{"formula": "Al2O3 on the In-terminated (001) face of InAs", "case": "mean line of the regular In atoms inside the InAs in a stack", "xc": "PBEsol on HSE06 geometries", "remark": "one small model of the interface", "standard deviation of the initial-state In 3d core-level shift across atoms [eV]": 0.05}